Q: What does DFT (PBEsol) give for interstitial F at the coincidence interface of B20 CoSi(001) with N-terminated TiN(111) (one solute atom per 1.15 nm², matched at 6:15 surface cells, rotated by 0°, TiN strained by 1.5% and -2.4%) (remark: not checked against measurements; an idealized interface, with no sites tried inside the TiN; the interface was relaxed in a higher electronic state)?
A: The segregation energy for the energetically preferred site, interstitial solute in bulk CoSi as reference (negative = stable segregation) is -3.54 eV.

Q: What does RPBE give for interstitial O at the coincidence interface of B20 CoSi(001) with O-terminated α-quartz SiO2(0001) (1 solute per 1.54 nm², 8:7 surface unit cell match, twist angle 0°, SiO2 strain 2.9% and 1.8%) (remark: not checked against measurements; an idealized interface, with no sites tried inside the SiO2; the partner has distorted; the host has moments that may be an artifact; the interface was relaxed in a higher electronic state)?
A: The segregation energy for the energetically preferred site, interstitial solute in bulk CoSi as reference (negative = stable segregation) is -3.74 eV.